Calculated properties

rev-vdW-DF2 predicts that the reaction C2H6* → 2 CH3* on Mo/N-terminated β-Mo2N(001) has a length of the breaking C-C bond at the TS of 2.25 angstrom, an imaginary frequency of the transition state (magnitude, rigid slab) of 695 cm⁻¹, a net Bader charge on the adsorbate in the activated complex of -0.47 e and a ZPE correction to E_a,fwd of -0.20 eV.